First-principles data

compound; space group; case; method; remark; computed energy band gap [eV]
Pt2SSe3; -; sheet; PW91; -; 1.4
rhombohedral ordered In0.5Ga0.5Se0.5Te0.5; R3m; (0001) in-plane biaxial strain of -1.5%; HSE06@PBE; -; 1.1
tetragonal GaYN2; P-4m2; +1.5% [001] uniaxial strain, lateral dimensions fixed; HSE06@PBE; -; 1.5
monoclinic Al2YN3; C2/c; -; HSEsol; -; 2.6
trigonal ordered Hf0.25Zr0.75Se2; P-3m1; (0001) in-plane biaxial strain of +1.5%; PBE+D3(BJ); doubtful: the gap is so narrow that the bands may be crossed or inverted; 0.1
cadmium fluoride; -; 2D sheet; PW91; -; 3.9
Ni6PSn2; P-62m; -; r²SCAN; -; 0.0
triclinic ordered YGaAl0.5In0.5N3; P1; +1.5% [001] uniaxial strain, lateral dimensions fixed; LDA; -; 2.2